First-principles data

compound  system  method  remark  result
amorphous InGaZnO4 (cooled at 3 K/ps)  O atom (neighbours In at 2.09 Å (which has 4 O), In at 2.16 Å (6 O), In at 2.17 Å (6 O), In at 2.39 Å (6 O)), defect-free, quenched sample 3  r²SCAN  not checked against measurements; a learned potential made the glass  initial-state O 1s core-level shift (CLS) from the mean O binding energy in the defect-free film -0.18 eV
amorphous In-Ga-Zn-O (In:Ga:Zn = 1:1:2)  O atom (bonded to 4 Zn; 3.32 Å from the defect) at an O vacancy holding one H (charge +1; as H on metal; the missing O was bonded to 1 Ga and 2 Zn; nearest metals Zn at 1.7 Å, Zn at 1.8 Å, Ga at 2.6 Å, Zn at 3.1 Å and Ga at 3.2 Å)  r²SCAN  not checked against measurements; a learned potential made the glass; without the cell's charged background, about 0.2 eV higher per unit of positive charge; with the core hole its sign may differ  initial-state O 1s core-level shift (CLS) from the mean O binding energy in the defect-free film 0.19 eV; initial-state O 1s core-level binding energy shift relative to the same atom in the defect-free structure 0.04 eV
amorphous Ga-Zn-O with Ga:Zn = 1:5  O atom (bonded to 2 Ga and 2 Zn; 3.09 Å from the defect) at an O vacancy (charge 0; the missing O was bonded to 1 Ga and 3 Zn; nearest metals Zn at 1.3 Å, Zn at 1.6 Å, Zn at 1.8 Å, Ga at 2.3 Å and Zn at 3.3 Å)  r²SCAN  not checked against measurements; a learned potential made the glass; with the core hole its sign may differ  initial-state O 1s core-level shift (CLS) from the mean O binding energy in the defect-free film 0.61 eV; initial-state O 1s core-level binding energy shift relative to the same atom in the defect-free structure -0.16 eV
amorphous In-Ga-Zn-O (In:Ga:Zn = 1:4:1)  O atom (bonded to 2 Ga and 2 Zn; 2.46 Å from the defect) at an O vacancy holding one H (charge -1; as H on metal; the missing O was bonded to 3 Ga; nearest metals Ga at 1.8 Å, Ga at 2.0 Å, Ga at 2.3 Å, In at 2.8 Å and Ga at 2.9 Å)  r²SCAN  not checked against measurements; a learned potential made the glass; metals trap two of the electrons, and in HSE06 such forms are almost never as stable as charge +1; includes a lasting rearrangement of the glass; without the cell's charged background, about 0.2 eV higher per unit of positive charge; with the core hole its sign may differ  initial-state O 1s core-level shift (CLS) from the mean O binding energy in the defect-free film 0.72 eV; initial-state O 1s core-level binding energy shift relative to the same atom in the defect-free structure 0.43 eV
amorphous In-Ga-Zn oxide (In:Ga:Zn = 1:3:6)  O atom (bonded to 1 Ga and 1 Zn; to 1 Ga and 2 Zn without the defect; 1.53 Å from the defect) at interstitial H (charge +1; as a hydroxyl; nearest metals Zn at 2.5 Å, Zn at 2.7 Å, In at 2.7 Å, Zn at 2.7 Å and Ga at 2.8 Å)  r²SCAN  not checked against measurements; a learned potential made the glass; includes a lasting rearrangement of the glass; without the cell's charged background, about 0.2 eV higher per unit of positive charge; with the core hole its sign may differ  initial-state O 1s core-level shift (CLS) from the mean O binding energy in the defect-free film -0.59 eV; initial-state O 1s core-level binding energy shift relative to the same atom in the defect-free structure -0.39 eV
amorphous In-Ga-Zn-O (In:Ga:Zn = 4:2:3)  O atom (bonded to 2 In and 2 Zn; 3.38 Å from the defect) at interstitial H (charge -1; as H on metal; nearest metals In at 1.7 Å, In at 2.4 Å, In at 3.1 Å, Zn at 3.3 Å and Zn at 3.6 Å)  r²SCAN  not checked against measurements; a learned potential made the glass; usually not the lowest form at this charge; without the cell's charged background, about 0.2 eV higher per unit of positive charge; with the core hole its sign may differ  initial-state O 1s core-level shift (CLS) from the mean O binding energy in the defect-free film -0.23 eV; initial-state O 1s core-level binding energy shift relative to the same atom in the defect-free structure -0.17 eV
amorphous In-Ga-Zn oxide (In:Ga:Zn = 5:1:6)  O atom (bonded to 1 In, 1 Ga and 2 Zn; 2.86 Å from the defect) at interstitial H (charge +1; as a hydroxyl; nearest metals Zn at 2.5 Å, In at 2.5 Å, Ga at 2.6 Å, Zn at 2.7 Å and Zn at 3.0 Å)  r²SCAN  not checked against measurements; a learned potential made the glass; includes a lasting rearrangement of the glass; without the cell's charged background, about 0.2 eV higher per unit of positive charge; with the core hole its sign may differ  initial-state O 1s core-level shift (CLS) from the mean O binding energy in the defect-free film 0.16 eV; initial-state O 1s core-level binding energy shift relative to the same atom in the defect-free structure -0.02 eV
amorphous In-Ga-Zn-O (In:Ga:Zn = 3:1:1)  O atom (bonded to 2 In and 2 Zn; 3.10 Å from the defect) at an O vacancy (charge 0; the missing O was bonded to 3 In; nearest metals In at 1.7 Å, In at 1.8 Å, In at 2.2 Å, In at 3.2 Å and Ga at 3.6 Å)  r²SCAN  not checked against measurements; a learned potential made the glass; with the core hole its sign may differ  initial-state O 1s core-level shift (CLS) from the mean O binding energy in the defect-free film -0.33 eV; initial-state O 1s core-level binding energy shift relative to the same atom in the defect-free structure -0.08 eV